Computed values

r²SCAN predicts that AuCu2In2 in I4mm has a D(E) averaged from about 0.2 eV below to about 0.2 eV above EF of 0.342 states/eV per atom. optB88-vdW predicts that CaIrSiSn in Cmc2_1, no. 36 (under 2 GPa pressure) has a D(E) averaged from about 0.2 eV below to about 0.2 eV above EF of 0.304 states/eV per atom. GGA-PBEsol predicts that Zr6CrAs2 in P-62m (at 10 GPa) has a D(E) averaged from about 0.2 eV below to about 0.2 eV above EF of 0.730 states/eV per atom. GGA-PBEsol gives Ca4NiAu3 in Pmm2 (on the lattice of Ca4NiCu3) a D(E) averaged from about 0.2 eV below to about 0.2 eV above EF of 0.458 states/eV per atom. GGA-PBEsol predicts that DyTi2InGa3 in Fmm2, no. 42 (under +3.6% shear between [001] and [010]) has a D(E) averaged from about 0.2 eV below to about 0.2 eV above EF of 1.771 states/eV per atom, a spin polarization near the Fermi level of -54.13 %, a highest spin moment of any atom of 4.711 μ_B and a shear component of the stress tensor of 1.376 GPa. LDA predicts that Mg4GaSn5 in P4/mmm, no. 123 (+3% axial strain in the [110] direction) has a D(E) averaged from about 0.2 eV below to about 0.2 eV above EF of 0.434 states/eV per atom. vdW-DF-cx gives ScRu2 in Fd-3m, no. 227 a D(E) averaged from about 0.2 eV below to about 0.2 eV above EF of 1.040 states/eV per atom. LDA predicts that Hf2ZrN2 in R3m, no. 160 has a D(E) averaged from about 0.2 eV below to about 0.2 eV above EF of 0.458 states/eV per atom. r²SCAN gives TiWCo2Si4 in P2/m, no. 10 a D(E) averaged from about 0.2 eV below to about 0.2 eV above EF of 0.497 states/eV per atom, a spin polarization near the Fermi level of 3.03 % and a highest spin moment of any atom of 0.598 μ_B. HSE gives Al5As2Sb3 in R-3m, no. 166 a D(E) averaged from about 0.2 eV below to about 0.2 eV above EF of 0.321 states/eV per atom. LDA predicts that Ir2VAl in Fm-3m, no. 225 (with the lattice vectors of Mn2VAl) has a D(E) averaged from about 0.2 eV below to about 0.2 eV above EF of 1.274 states/eV per atom, a ⟨vF⟩ of 2.184 10⁵ m/s, a spin polarization near the Fermi level of 19.46 % and a highest spin moment of any atom of 0.816 μ_B. GGA-PBEsol predicts that Cr3Pt in Pm-3m has a D(E) averaged from about 0.2 eV below to about 0.2 eV above EF of 1.195 states/eV per atom and a ⟨vF⟩ of 3.896 10⁵ m/s. LDA gives MnP-type zirconium monotelluride (under 3 GPa pressure) a D(E) averaged from about 0.2 eV below to about 0.2 eV above EF of 0.420 states/eV per atom. GGA-PBEsol gives CoTe5 in Cmmm, no. 65 (remark: doubtful) a D(E) averaged from about 0.2 eV below to about 0.2 eV above EF of 0.525 states/eV per atom. r²SCAN gives TiRh2Al5 in Cm, no. 8 (+1.6% axial strain in the [001] direction) a D(E) averaged from about 0.2 eV below to about 0.2 eV above EF of 0.486 states/eV per atom, an elastic strain energy of 1.922 meV atom⁻¹ and a longitudinal stress in uniaxial tension (+) or compression (−) of 2.545 GPa. r²SCAN predicts that Ti5Mo4Ru in P4/mmm, no. 123 has a D(E) averaged from about 0.2 eV below to about 0.2 eV above EF of 1.296 states/eV per atom.